Simulation summary

## rutile TiO2 with 1 Mg for Ti and 1 O vacancy in 8 formula units, lowest arrangement found, (101) film clamped to the lattice of IrO2, space group P1, the ideal rutile cell's axes
LDA results
remark: not checked against measurements; for one orientation of the dopants; the cell is polar, so this may be a frozen ferroelectric's response; undoped rutile TiO2 comes out much too soft; includes local shifts around the defects
ionic polarization from formal charges: 15.2 μC/cm²

## TiO2:Sc,P (rutile, 1 Sc_Ti + 1 P_Ti in 8 f.u.), lowest-energy config. found, stress = 0, SG Cm, ideal rutile axes, a ≤ b
GGA-PBEsol results
remark: not checked against measurements; the cell is polar, so this may be a frozen ferroelectric's response; undoped rutile TiO2 comes out much too soft; includes local shifts around the defects
ionic polarization from formal charges: 19.2 μC/cm²

## 4-formula-unit SrTiO3 perovskite supercell with 1 Ba substituted for Sr, (001) film clamped to the lattice of SrVO3, space group Cmm2, pseudocubic axes a ≤ b
GGA-PBEsol results
remark: not checked against measurements; for one orientation of the dopants; the cell is polar, so this may be a frozen ferroelectric's response; omits the quantum motion that keeps real SrTiO3 non-polar; includes local shifts around the defects
ionic polarization from formal charges: 25.9 μC/cm²

## (Y, Cl) co-doped anatase TiO2 (1 Y_Ti + 1 Cl_O in 8 f.u.), lowest-energy configuration found, zero stress, space group P1, axes of the ideal anatase cell with a ≤ b
GGA-PBEsol results
remark: not checked against measurements; functionals give different space groups; the cell is polar, so this may be a frozen ferroelectric's response; includes local shifts around the defects
ionic polarization from formal charges: 6.6 μC/cm²